Simulation summary

Calculations on an O atom (bonded to 3 In; 3.28 Å from the defect) at an O vacancy holding one H (charge -1; as H on metal; the missing O was bonded to 1 In, 1 Ga and 1 Zn; nearest metals In at 1.6 Å, Ga at 1.7 Å, Zn at 2.5 Å, Zn at 2.7 Å and Ga at 3.7 Å) in amorphous InGaZnO₄ (a-InGaZnO₄) with HSE06 on r²SCAN geometries (remark: such values missed their lab check; a learned potential made the glass; metals trap two of the electrons, and in HSE06 such forms are almost never as stable as charge +1) yield a NQCC C_Q for ¹⁷O of 5.85 MHz.